amorphous Si2N2O with surface coverages of 1.7 nm⁻² for NH2, 3.4 nm⁻² for OH and 3.4 nm⁻² for NH, reaction N-H* + MoCl5 → N-MoCl4* + HCl at a full inhibitor layer of (dimethylamino)trimethylsilane (bound by SiMe3(NMe2) + H* → SiC3H9* + C2H7N; 2.5 per nm²), less one molecule per cell,, supercell area of 1.18 nm²; optB88-vdW//r2SCAN+rVV10 (remark: not checked against measurements; its edge-sharing tetrahedra may be unusually reactive; one patch of a glass that a learned potential made; the slab has a lower form); transition-state energy (relative to the separated reactants): 0.14 eV; activation barrier (from the adsorbed state): 1.04 eV; shift of the transition-state energy by the inhibitor (inhibited less uninhibited surface, each at its best site): 0.66 eV; reaction energy (from the separated reactants to the adsorbed products): -0.30 eV; reaction energy (from the separated reactants to the separated products): -0.02 eV
monoclinic Ga2O3, Cu atom occupying a Ga lattice site, 6-coordinate Ga site, mean Ga–O bond length 2.00 Å, spin-only moments 2 μB (charge 0) and 1 μB (charge -1); DFT (r2SCAN) (remark: from an extrapolated curve; such barriers missed their lab check, and real ones can be far lower); classical capture barrier from the configuration-coordinate curves (electron capture at charge 0): 0.03 eV
bond-breaking step that turns adsorbed AlClF2 into adsorbed AlClF plus fluorine adatom on Al/Ir-terminated IrAl(110); harmonic transition-state theory on r2SCAN+rVV10//rev-vdW-DF2 (remark: the same calculation in rev-vdW-DF2 missed its lab check on barriers); log10 of the forward rate constant in s⁻¹ (200 °C): 4.4; log10 of the forward rate constant in s⁻¹ (300 °C): 5.9; log10 of the forward rate constant in s⁻¹ (400 °C): 7.0; log10 of the backward rate constant in s⁻¹ (300 °C, per site at unit coverages): 11.6; log10 of the reaction probability per collision from the gas (300 °C): 0.0
surface reaction SiFI3* → SiI3* + F* on the Si-terminated IrSi(011) surface (axes b < a < c); harmonic transition-state theory on r2SCAN+rVV10//rev-vdW-DF2 (remark: the same calculation in rev-vdW-DF2 missed its lab check on barriers; the path may rise further; only an estimate, as no saddle converged); log10 of the forward rate constant in s⁻¹ (200 °C): 9.7; log10 of the forward rate constant in s⁻¹ (300 °C): 10.3; log10 of the forward rate constant in s⁻¹ (400 °C): 10.7; log10 of the backward rate constant in s⁻¹ (300 °C, per site at unit coverages): -7.1; log10 of the reaction probability per collision from the gas (300 °C): -0.1
aqueous half-reaction [Sn(C2O4)(OH)2(H2O)2] + 2 H⁺ + 2 e⁻ ⇌ [Sn(C2O4)(H2O)2] + 2 H2O, ligand, in any protonation state: oxalate; DLPNO-CCSD(T)/CBS//B3LYP-D4 plus ωB97M-V/SMD solvation with no outer waters (remark: the same calculation in ωB97M-V/SMD missed its lab check; the method's mean absolute error on like measurements is 0.29 V); standard reduction potential vs SHE: 0.36 V
gas-phase ion-pair formation e⁻ + GaMeI → GaI⁺ + CH3⁻ + e⁻; ωB97M-V//ωB97X-D3(BJ) (remark: not checked against measurements); thermochemical threshold energy at 0 K: 9.93 eV
CH3CNHCH3* → CH3CNHCH2* + H* on Rh(111); RPBE//rev-vdW-DF2 (remark: not checked against measurements); reaction energy (each species adsorbed separately): 0.20 eV
(0001)-cut slab of B4 (wurtzite, P63mc) ZnO with 5 cationic layers and vacuum on both sides, bare, faces named by its polarization as cut; HSE06 on r2SCAN+rVV10 geometries (remark: not checked against measurements; the film left that phase as it relaxed, and what it became depends on the search; the k-mesh can miss a band edge); ionisation energy (polarization's positive face): 6.08 eV; ionisation energy (polarization's negative face): 6.11 eV; electron affinity (polarization's positive face): 3.12 eV; electron affinity (polarization's negative face): 3.14 eV; computed band gap (counting any surface states): 2.97 eV
Pca21 Hf0.5Zr0.5O2(001) capacitor with NiO2-terminated LaNiO3(001) electrodes under short-circuit boundary conditions, 8 cation planes thick, ordered alloy, cubic perovskite LaNiO3 strained to fit the film, abrupt single-domain model, polarization counted from cubic fluorite; RPBE on r2SCAN+rVV10 geometries (remark: the same calculation in r2SCAN+rVV10 missed its lab check; the electrode is strained by up to 6.2%; an electrode reconstructed; a band edge is near the Fermi level in r2SCAN+rVV10, so carriers may spill into the film; includes any change in the interface's bonding); change in the electron barrier on polarization switching (pointing away from the electrode minus toward it): 0.27 eV
PbTiO3 in its perovskite form, (001) film at +3% biaxial strain, space group Pmc21; DD-PBE0 on r2SCAN+rVV10 geometries (remark: not checked against measurements; functionals give different space groups); computed band gap: 3.27 eV
non-crystalline SiC hydrogenated to 42 at.% H (cell formula Si40C44H60), reaction Si-H + HF → Si-F + H2 of one molecule with one Si-H bond, at one bond of length 1.49 Å chosen for a low saddle-point energy, nearest-neighbour distances of the attacked Si 1.49 Å (H) and 1.86, 1.90, 1.92 Å (C), leaving H coordinated to 1 Si; r2SCAN+rVV10 (remark: the glass is a bond-switching model); zero-point correction to the energy of the molecule beside the bond before it reacts (relative to the free gas and the empty glass): 0.05 eV; zero-point correction to the transition-state energy (relative to the free gas and the empty glass): -0.03 eV; zero-point correction to the reaction energy (from the free gas and the empty glass, with the by-product removed to the gas): -0.14 eV
wurtzite AlN with In on 8.33% of the cation sites, with the dopants filling adjacent basal planes in turn, stress-free, Al44In4N48 cell; r2SCAN+rVV10; mean Bader charge of Al: 2.50 e; mean Bader charge of In: 1.55 e; mean Bader charge of N: -2.42 e
the gas-phase dissociative electron attachment e⁻ + SnMeI3 → SnI3 + CH3⁻; r2SCAN-D4//ωB97X-D3(BJ) (remark: not checked against measurements); thermochemical threshold energy at 0 K: 2.44 eV
ZB InP, Cd atom occupying an In lattice site, q = -1, no scattering by free electrons or holes; PBEsol (partly with r2SCAN force constants) + T-matrix and Boltzmann transport (remark: the same calculation in r2SCAN missed its lab check on dopants that give free carriers; the defect's scattering is probably a little low); lattice thermal conductivity at 300 K (1e17 defects/cm³): 51.1 W/(m K); lattice thermal conductivity at 300 K (1e18 defects/cm³): 50.9 W/(m K); lattice thermal conductivity at 300 K (1e19 defects/cm³): 48.9 W/(m K); lattice thermal conductivity at 300 K (1e20 defects/cm³): 38.0 W/(m K); lattice thermal conductivity at 300 K (1e21 defects/cm³): 20.8 W/(m K)
ZrHfO4 (P-1), W interstitial, chemically ordered alloy; hybrid DFT (HSE06) (remark: a lower state may be missing; spin-orbit coupling matters here, and is left out; less sure for a partly filled d or f shell; an unsure finite-size correction; the host's gap may be too narrow; this method missed its lab check); transition level above valence band (+6/+5): 1.05 eV; transition level below conduction band (+6/+5): 4.39 eV
w-Zn0.67Mg0.33O with 2.08% Ge and 2.08% compensating vacancies on the cation sublattice, 0 GPa, Zn30Mg16GeO48 quasirandom supercell, single configuration; DFT (r2SCAN) (remark: not checked against measurements); longitudinal sound speed along c at open circuit: 6.47 km/s